C16H28CuN2O2 [C2/c], under biaxial strain of -0.75% in the (100) plane / r2SCAN+D4 / calculated energy band gap: 1.24 eV
wurtzite-kesterite Cu2S4SiZn, -4.5% (001) biaxial strain, out-of-plane dimension fixed / hybrid DFT (HSE06) / calculated energy band gap: 3.25 eV [observed: unstrained Cu2S4SiZn (orthorhombic wurtz-stannite, Pmn21): optical gap = 3.25 eV (optical band edge)]